Calculated properties

DFT (PBEsol) predicts that Heᵢ migration in beta-Ga₂O₃ [C2/m] (path: the lowest for long-range travel along one line, charge 0) (remark: not checked against measurements) has a ΔP_min, lowest principal value of the transition-state elastic dipole tensor less the orientational average of the ground-state one (P > 0 for expansion) of -1.4 eV, a middle principal value of the elastic dipole difference between the transition state and the orientational average of the ground state, positive for expansion of 0.8 eV and a highest principal value of the activation elastic dipole tensor (saddle point minus orientation-averaged ground state, positive for expansion) of 7.2 eV.

DFT (PBEsol) predicts that Auᵢ migration in 4H-SiC (path: the lowest for long-range travel within one plane, charge -1) (remark: a rival form or path lies close; not checked against measurements) has a ΔP_min, lowest principal value of the transition-state elastic dipole tensor less the orientational average of the ground-state one (P > 0 for expansion) of -6.8 eV, a middle principal value of the elastic dipole difference between the transition state and the orientational average of the ground state, positive for expansion of 4.6 eV and a highest principal value of the activation elastic dipole tensor (saddle point minus orientation-averaged ground state, positive for expansion) of 17.7 eV.

DFT (PBEsol) predicts that Inᵢ migration in anatase TiO₂ [I4₁/amd] (path: the lowest for long-range travel, charge +3) (remark: not checked against measurements) has a ΔP_min, lowest principal value of the transition-state elastic dipole tensor less the orientational average of the ground-state one (P > 0 for expansion) of -18.7 eV, a middle principal value of the elastic dipole difference between the transition state and the orientational average of the ground state, positive for expansion of -5.1 eV and a highest principal value of the activation elastic dipole tensor (saddle point minus orientation-averaged ground state, positive for expansion) of 1.3 eV.

r2SCAN meta-GGA gives Bᵢ migration in CuAu-type In₀.₅Ga₀.₅As (an ordered alloy, path: the lowest for long-range travel within one plane, charge +1) (remark: not checked against measurements) a ΔP_min, lowest principal value of the transition-state elastic dipole tensor less the orientational average of the ground-state one (P > 0 for expansion) of -5.5 eV, a middle principal value of the elastic dipole difference between the transition state and the orientational average of the ground state, positive for expansion of -0.7 eV and a highest principal value of the activation elastic dipole tensor (saddle point minus orientation-averaged ground state, positive for expansion) of 7.3 eV.

HSE06 hybrid DFT gives V_Mg-mediated Sn_Mg diffusion in B1 MgO (path: the lowest for long-range travel, charge 0) (remark: not checked against measurements) a ΔP_min, lowest principal value of the transition-state elastic dipole tensor less the orientational average of the ground-state one (P > 0 for expansion) of -5.7 eV, a middle principal value of the elastic dipole difference between the transition state and the orientational average of the ground state, positive for expansion of -5.5 eV and a highest principal value of the activation elastic dipole tensor (saddle point minus orientation-averaged ground state, positive for expansion) of 17.3 eV.

r2SCAN meta-GGA gives Pt migration by the interstitial mechanism in wurtzite GaN [P63mc] (path: the lowest for long-range travel within one plane, charge 0) (remark: not checked against measurements) a ΔP_min, lowest principal value of the transition-state elastic dipole tensor less the orientational average of the ground-state one (P > 0 for expansion) of -5.1 eV, a middle principal value of the elastic dipole difference between the transition state and the orientational average of the ground state, positive for expansion of -0.9 eV and a highest principal value of the activation elastic dipole tensor (saddle point minus orientation-averaged ground state, positive for expansion) of 9.9 eV.

DFT (PBEsol) gives Bᵢ migration in wurtzite ZnO (path: the lowest for long-range travel within one plane, charge +3) (remark: not checked against measurements) a ΔP_min, lowest principal value of the transition-state elastic dipole tensor less the orientational average of the ground-state one (P > 0 for expansion) of -6.1 eV, a middle principal value of the elastic dipole difference between the transition state and the orientational average of the ground state, positive for expansion of -4.7 eV and a highest principal value of the activation elastic dipole tensor (saddle point minus orientation-averaged ground state, positive for expansion) of 0.4 eV.

r2SCAN meta-GGA predicts that Asᵢ migration in diamond cubic Si (path: the lowest for long-range travel, charge -1) (remark: this method missed its lab check) has a ΔP_min, lowest principal value of the transition-state elastic dipole tensor less the orientational average of the ground-state one (P > 0 for expansion) of -6.8 eV, a middle principal value of the elastic dipole difference between the transition state and the orientational average of the ground state, positive for expansion of -3.6 eV and a highest principal value of the activation elastic dipole tensor (saddle point minus orientation-averaged ground state, positive for expansion) of 12.8 eV.

HSE06 hybrid DFT gives Si migration by the vacancy mechanism in C [Fd-3m] (path: the lowest for long-range travel, on C's site, paired with a vacancy of C, charge -2) (remark: the same calculation in r2SCAN missed its lab check) a ΔP_min, lowest principal value of the transition-state elastic dipole tensor less the orientational average of the ground-state one (P > 0 for expansion) of -27.6 eV, a middle principal value of the elastic dipole difference between the transition state and the orientational average of the ground state, positive for expansion of 20.9 eV and a highest principal value of the activation elastic dipole tensor (saddle point minus orientation-averaged ground state, positive for expansion) of 34.5 eV.

r2SCAN meta-GGA predicts that Cl migration by the interstitial mechanism in bixbyite In2O3 [Ia-3] (path: the lowest for long-range travel, charge +1) (remark: a rival form or path lies close; not checked against measurements) has a ΔP_min, lowest principal value of the transition-state elastic dipole tensor less the orientational average of the ground-state one (P > 0 for expansion) of -4.4 eV, a middle principal value of the elastic dipole difference between the transition state and the orientational average of the ground state, positive for expansion of -1.7 eV and a highest principal value of the activation elastic dipole tensor (saddle point minus orientation-averaged ground state, positive for expansion) of 8.1 eV.

DFT (PBEsol) predicts that N migration by the vacancy mechanism in monoclinic HfO2 [P21/c] (path: the lowest for long-range travel along one line, on O's site, paired with a vacancy of O, charge -1) (remark: a rival form or path lies close; not checked against measurements) has a ΔP_min, lowest principal value of the transition-state elastic dipole tensor less the orientational average of the ground-state one (P > 0 for expansion) of -5.5 eV, a middle principal value of the elastic dipole difference between the transition state and the orientational average of the ground state, positive for expansion of -2.6 eV and a highest principal value of the activation elastic dipole tensor (saddle point minus orientation-averaged ground state, positive for expansion) of 2.5 eV.

r2SCAN meta-GGA gives Au migration by the vacancy mechanism in Rh [Fm-3m] (path: the lowest for long-range travel, on Rh's site, paired with a vacancy of Rh) (remark: the same calculation in PBEsol missed its lab check) a ΔP_min, lowest principal value of the transition-state elastic dipole tensor less the orientational average of the ground-state one (P > 0 for expansion) of -1.1 eV, a middle principal value of the elastic dipole difference between the transition state and the orientational average of the ground state, positive for expansion of 3.1 eV and a highest principal value of the activation elastic dipole tensor (saddle point minus orientation-averaged ground state, positive for expansion) of 13.8 eV.

DFT (PBEsol) gives V_N-mediated As_N diffusion in β-Si₃N₄ (path: the lowest for long-range travel along one line, charge +1) (remark: not checked against measurements) a ΔP_min, lowest principal value of the transition-state elastic dipole tensor less the orientational average of the ground-state one (P > 0 for expansion) of -6.8 eV, a middle principal value of the elastic dipole difference between the transition state and the orientational average of the ground state, positive for expansion of 5.0 eV and a highest principal value of the activation elastic dipole tensor (saddle point minus orientation-averaged ground state, positive for expansion) of 12.0 eV.

DFT (PBEsol) gives Hᵢ migration in rutile SnO₂ (path: the lowest for long-range travel along one line, charge +1) (remark: not checked against measurements) a ΔP_min, lowest principal value of the transition-state elastic dipole tensor less the orientational average of the ground-state one (P > 0 for expansion) of -3.8 eV, a middle principal value of the elastic dipole difference between the transition state and the orientational average of the ground state, positive for expansion of -0.8 eV and a highest principal value of the activation elastic dipole tensor (saddle point minus orientation-averaged ground state, positive for expansion) of 2.6 eV.

DFT (PBEsol) gives V migration by the vacancy mechanism in Cu [Fm-3m] (path: the lowest for long-range travel, on Cu's site, paired with a vacancy of Cu) (remark: this method missed its lab check) a ΔP_min, lowest principal value of the transition-state elastic dipole tensor less the orientational average of the ground-state one (P > 0 for expansion) of -1.2 eV, a middle principal value of the elastic dipole difference between the transition state and the orientational average of the ground state, positive for expansion of 0.1 eV and a highest principal value of the activation elastic dipole tensor (saddle point minus orientation-averaged ground state, positive for expansion) of 6.0 eV.

r2SCAN meta-GGA gives Au migration by the interstitial mechanism in α-quartz SiO2 [P3221] (path: the lowest for long-range travel along one line, charge +1) (remark: a rival form or path lies close; not checked against measurements) a ΔP_min, lowest principal value of the transition-state elastic dipole tensor less the orientational average of the ground-state one (P > 0 for expansion) of -2.8 eV, a middle principal value of the elastic dipole difference between the transition state and the orientational average of the ground state, positive for expansion of 1.1 eV and a highest principal value of the activation elastic dipole tensor (saddle point minus orientation-averaged ground state, positive for expansion) of 5.4 eV.